At the r2SCAN level, a neutral Sn-on-S antisite (next to 3 Sn) in HfSn3S8 (R-3m) (24-atom cell, from the pure elements) shows a defect formation energy of 1.30 eV.